Formula & Case & Theory & Remark & Ba 3d BE shift referenced to the barium-on-hafnium defect with charge -2 [eV] & Ba 3d initial-state CLS vs. Ba_Hf (q = -2) [eV] & Final-state contribution to the Ba 3d core-level shift relative to Ba on the Hf site in charge state -2 [eV] \\
\hline
monoclinic hafnia & vacancy–Ba defect pair (V$_{O}$–Ba$_{Hf}$), charge 0, on the O site with 3 Hf at 2.04 to 2.14 Å, atom: Ba with 8 O at 2.38 to 3.24 Å, part of the defect & r2SCAN ΔSCF & such values missed their lab check, which had only other elements & 1.88 & 1.94 & -0.06 \\